{"formula": "NbLi7", "sg": "Fm-3m", "xc": "PET-OMat-S (machine-learned potential)", "frequency of the lowest Γ-point optical mode (negative values denote imaginary frequencies) [1/cm]": 104.2}
{"formula": "W2CoPtNi2", "sg": "P4mm", "xc": "LDA", "frequency of the lowest Γ-point optical mode (negative values denote imaginary frequencies) [1/cm]": 82.47}
{"formula": "ZrRuCoIn", "sg": "F-43m", "xc": "MACE-MPA-0 (machine-learned potential)", "frequency of the lowest Γ-point optical mode (negative values denote imaginary frequencies) [1/cm]": 178.0}
{"formula": "WCu2Al", "sg": "P4/mmm", "xc": "AM05", "frequency of the lowest Γ-point optical mode (negative values denote imaginary frequencies) [1/cm]": 133.8}
{"formula": "CrPt4RhP", "sg": "P4/mmm", "xc": "r2SCAN", "remark": "doubtful: the result may have an error that comes from the set-up or the analysis", "frequency of the lowest Γ-point optical mode (negative values denote imaginary frequencies) [1/cm]": -139.4}
{"formula": "Sr2LaTaO6", "sg": "R-3", "xc": "PBEsol", "frequency of the lowest Γ-point optical mode (negative values denote imaginary frequencies) [1/cm]": 76.99}
{"formula": "GePBr", "sg": "P63mc", "case": "at 1 GPa", "xc": "rev-vdW-DF2", "frequency of the lowest Γ-point optical mode (negative values denote imaginary frequencies) [1/cm]": -57.13}
{"formula": "RuCo4Ni", "sg": "Amm2", "xc": "SevenNet-l3i5 (machine-learned potential)", "frequency of the lowest Γ-point optical mode (negative values denote imaginary frequencies) [1/cm]": 93.39}
{"formula": "Zn2Si2As3Sb", "sg": "C2", "xc": "r2SCAN", "frequency of the lowest Γ-point optical mode (negative values denote imaginary frequencies) [1/cm]": 75.19}
{"formula": "CaEuMg4Cu4", "sg": "P-1", "xc": "PET-OMat-S (machine-learned potential)", "frequency of the lowest Γ-point optical mode (negative values denote imaginary frequencies) [1/cm]": 53.95}
{"formula": "Pb2Cd2S3Se", "sg": "P4/mmm", "xc": "MACE-MPA-0 (machine-learned potential)", "frequency of the lowest Γ-point optical mode (negative values denote imaginary frequencies) [1/cm]": -67.34}
{"formula": "NiIr2Cu3", "sg": "Pmmm", "xc": "SevenNet-l3i5 (machine-learned potential)", "frequency of the lowest Γ-point optical mode (negative values denote imaginary frequencies) [1/cm]": 32.70}
{"formula": "Mo3MnSn2C2", "sg": "P3m1", "xc": "PET-OMat-S (machine-learned potential)", "frequency of the lowest Γ-point optical mode (negative values denote imaginary frequencies) [1/cm]": 47.16}
{"formula": "UCoP2", "sg": "I4/mmm", "xc": "PET-OMat-S (machine-learned potential)", "frequency of the lowest Γ-point optical mode (negative values denote imaginary frequencies) [1/cm]": 89.04}
{"formula": "zinc metastannate (ZnSnO3)", "sg": "Amm2", "xc": "rigid-ion Morse (force field)", "frequency of the lowest Γ-point optical mode (negative values denote imaginary frequencies) [1/cm]": -56.88}
{"formula": "gray selenium", "case": "under uniaxial strain of +4.5% in the [11-20] direction, other dimensions fixed", "xc": "MACE-MPA-0+D3(BJ) (machine-learned potential)", "frequency of the lowest Γ-point optical mode (negative values denote imaginary frequencies) [1/cm]": 74.32}